Calculated properties

Within DFT-PBEsol, Ta2NbIr3In3 [Amm2, no. 38] is found to have an electronic density of states near the Fermi level (within about 0.2 eV) of 0.420 states/eV per atom.